Simulation summary

When Pb₂Bi₂STe₄ (R3m, No. 160) is calculated with r2SCAN meta-GGA (remark: doubtful: it includes the strain energy of another functional's geometry), the formation energy from the elements is -0.35 eV per atom.

We ran r2SCAN meta-GGA on K2Li4AsSb (Pmm2) and found that its formation energy from the elements is -0.71 eV per atom.

We ran PET-OMat-S (machine-learned potential) on V₄GaSiC₂ (P6̄m2, No. 187) and found that its formation energy from the elements is -0.57 eV per atom.

When AgInGa₄TeS₃Se₄ (Cm, No. 8) is calculated with SevenNet-0 (machine-learned potential), the formation energy from the elements is -0.54 eV per atom.

We ran DFT-LDA on Cd₃SeSTe (C222₁, No. 20) (remark: doubtful: it includes the strain energy of another functional's geometry) and found that its formation energy from the elements is -0.49 eV per atom.

We ran r2SCAN+rVV10+SOC on Ag₂PbGeCl₆ (R3, No. 146) and found that its formation energy from the elements is -0.91 eV per atom.

We ran HSE06 hybrid DFT on InSe (I4/mcm, No. 140) and found that its formation energy from the elements is -0.53 eV per atom. Experimentally, InSe (rhombohedral, R3m) has a formation enthalpy of -118 kJ/mol (298 K).

When LaAuZn2Ga (I4mm) is calculated with BLYP (remark: doubtful: it includes the strain energy of another functional's geometry), the formation energy from the elements is -0.51 eV per atom.

When Sr₂ZnCdO₂Te₂ (Cm, No. 8) is calculated with MS2 (remark: doubtful: it includes the strain energy of another functional's geometry), the formation energy from the elements is -1.60 eV per atom.

When Pd3HfSe5 (R3) is calculated with DFT (PBEsol), the formation energy from the elements is -0.43 eV per atom.

We ran SevenNet-l3i5+D3(BJ) (machine-learned potential) on Cs₂PbBrI₃ (Immm, No. 71) and found that its formation energy from the elements is -1.47 eV per atom.

We ran r2SCAN meta-GGA on Pb₃CdSe₂Te₂ (R3̄m, No. 166) and found that its formation energy from the elements is -0.56 eV per atom.